1. GaN(0001), with OH on three in four of the top Ga atoms and H2O on the rest, after replacing 8.6 OH per nm² by F, 1.05 nm² cell: r²SCAN+rVV10 (remark: the polar slab has an unscreened field; the starting surface has a lower form) vacuum potential energy step change from the unmodified surface, relative to the deep-slab potential 1.73 eV
2. rearranged OH-terminated amorphous SiO2 with 2.8 OH/nm² replaced by Cl, in-plane supercell area: 1.45 nm2: rev-vdW-DF2//r²SCAN+rVV10 (remark: a rebuilt layer, which a real surface needn't reach; one patch of a glass that a learned potential made) vacuum potential energy step change from the unmodified surface, relative to the deep-slab potential 0.74 eV
3. H-capped Si(100)-(2×1) dimer surface, one H per dimer atom, after Cl substitution of 5.1 H per square nanometre, in-plane supercell area: 1.18 nm2: HSE06//r²SCAN+rVV10 (remark: r2SCAN+rVV10 missed its lab check on level shifts) vacuum potential energy step change from the unmodified surface, relative to the deep-slab potential 0.97 eV
4. HF-covered Ge(100), 0.8 molecules/nm² adsorbed on the clean p(2×2) buckled-dimer reconstruction, in-plane supercell area: 1.28 nm2: r²SCAN+rVV10 (remark: this method missed its lab check on level shifts) vacuum potential energy step change from the unmodified surface, relative to the deep-slab potential 0.28 eV
5. hydroxylated m-HfO2(001) (7.6 bridging OH nm⁻²) after exchange of 1.9 OH nm⁻² for F, in-plane supercell area: 1.05 nm2: r²SCAN+rVV10 vacuum potential energy step change from the unmodified surface, relative to the deep-slab potential 0.34 eV
6. AlN(10-10), with one OH on each top Al and one H on each top N, after adsorbing 8.6 HF per nm², 0.93 nm² cell: rev-vdW-DF2//r²SCAN+rVV10 (remark: a rebuilt layer, which a real surface needn't reach; the starting surface has a lower form) vacuum potential energy step change from the unmodified surface, relative to the deep-slab potential -1.76 eV
7. initially bare wurtzite ZnO(10-10), after adsorbing 11.9 H per nm², 1.34 nm² cell: HSE06//r²SCAN+rVV10 vacuum potential energy step change from the unmodified surface, relative to the deep-slab potential 0.85 eV
8. initially clean rutile TiO2(110) with 0.9 adsorbed HBr molecules per nm², in-plane supercell area: 1.15 nm2: rev-vdW-DF2//r²SCAN+rVV10 (remark: sensitive to the slab's thickness) vacuum potential energy step change from the unmodified surface, relative to the deep-slab potential 0.11 eV
9. a rearranged form of bare β-Ga2O3(010), after adsorbing 0.7 HCl per nm², 1.37 nm² cell: HSE06//r²SCAN+rVV10 (remark: a rebuilt layer, which a real surface needn't reach) vacuum potential energy step change from the unmodified surface, relative to the deep-slab potential -0.22 eV
10. HF-adsorbed a-Al2O3 (9.9 HF/nm², initially bare surface), in-plane supercell area: 1.11 nm2: r²SCAN+rVV10 (remark: a rebuilt layer, which a real surface needn't reach; one patch of a glass that a learned potential made; the slab may be too thin) vacuum potential energy step change from the unmodified surface, relative to the deep-slab potential 0.09 eV
11. Si0.5Ge0.5(100)(2×1) with one H per dimer atom, after H-to-Br exchange of 1.6 H/nm², in-plane supercell area: 1.23 nm2: HSE06//r²SCAN+rVV10 (remark: one random arrangement of the alloy; r2SCAN+rVV10 missed its lab check on level shifts) vacuum potential energy step change from the unmodified surface, relative to the deep-slab potential 0.38 eV
12. HCl adsorbed at 2.3 nm⁻² on hydroxylated bixbyite In2O3(111) bearing 3.4 bridge-bonded OH per nm², in-plane supercell area: 1.78 nm2: RPBE//r²SCAN+rVV10 (remark: a rebuilt layer, which a real surface needn't reach) vacuum potential energy step change from the unmodified surface, relative to the deep-slab potential 1.04 eV
13. fluorinated monoclinic ZrO2(-111) (restructured, F-bearing) after a surface uptake of 0.8 HF nm⁻², in-plane supercell area: 1.33 nm2: rev-vdW-DF2//r²SCAN+rVV10 (remark: a rebuilt layer, which a real surface needn't reach) vacuum potential energy step change from the unmodified surface, relative to the deep-slab potential 0.04 eV
14. rearranged NH2/NH-terminated amorphous Si3N4 after replacement of 2.6 NH2/nm² with F, in-plane supercell area: 1.16 nm2: HSE06//r²SCAN+rVV10 (remark: one patch of a glass that a learned potential made) vacuum potential energy step change from the unmodified surface, relative to the deep-slab potential 0.83 eV
15. reconstructed hydroxylated hexagonal La2O3(0001) (OH-terminated) with 5.0 OH/nm² replaced by F, in-plane supercell area: 1.20 nm2: RPBE//r²SCAN+rVV10 vacuum potential energy step change from the unmodified surface, relative to the deep-slab potential 0.56 eV